Calculated properties

Compound  Space group  Case  Functional  Remark  Result
InTi₃ (1 1 1)  Pm3̄m  11.9 Å thick  r2SCAN meta-GGA  -  electron work function 4.34 eV
Au₂Sn₃  R3̄c  -  r²SCAN+D3(BJ)  doubtful: it includes the strain energy of another functional's geometry  formation energy per atom -0.08 eV atom⁻¹
SrPdIn  Pnma  -  vdW-DF3-opt2  -  density of states N(E) averaged over approximately EF ± 0.4 eV 0.525 states/eV per atom
monoclinic LaO₄Ta  P2₁/c  C_O defect (site 4 of 4), 1/16 substitution  HLE16  -  net spin magnetic moment per cell 2.001 Bohr magnetons; maximum local spin moment 0.928 Bohr magnetons
rock-salt ScS  Fm-3m  -  TPSS  -  density of states N(E) averaged over approximately EF ± 0.4 eV 0.544 states/eV per atom
LaSn  -  thin (001)-oriented layer, thickness ~13 Å, Eu replacing the outermost La atoms  HSEsol  -  density of states N(E) averaged over approximately EF ± 0.2 eV 0.540 states/eV per atom; spin polarisation in the vicinity of the Fermi level -36.73 %; maximum local spin moment 7.039 Bohr magnetons
Al₃Cu₂Sr  Cmcm  Ga_Al defect (7-fold site), 1/12 substitution  PET-MAD-S 1.6 (machine-learned potential)  -  ΔE_sub -0.14 eV
double hexagonal close-packed FeH (112̄0)  -  6.5 Å thick  HSE06 hybrid DFT  -  computed E_gap 0.00 eV
CCoLa  P4₂/mmc  -  HSE06 hybrid DFT  -  density of states N(E) averaged over approximately EF ± 0.4 eV 0.402 states/eV per atom
AuInTe2  I-42m  -  MACE-MPA-0+D3(BJ) (machine-learned potential)  -  bulk modulus K 29 GPa
ZrNbAlC  P-3m1  Sn substituting for Al, 1 in 8  HSE12  -  density of states N(E) averaged over approximately EF ± 0.4 eV 0.262 states/eV per atom
InN₈Sc₆Y  C2/m  C_N defect (next to 4 Sc and 2 Y), 1/16 substitution  HSE06 hybrid DFT  doubtful: a hybrid seldom loses a moment, so this one has probably kept a false state from its start  computed max. energy gap near EF 0.621 eV; computed energy of the lowest unoccupied state relative to the highest occupied state 0.000 eV; net spin magnetic moment per cell 0.000 Bohr magnetons; maximum local spin moment 0.000 Bohr magnetons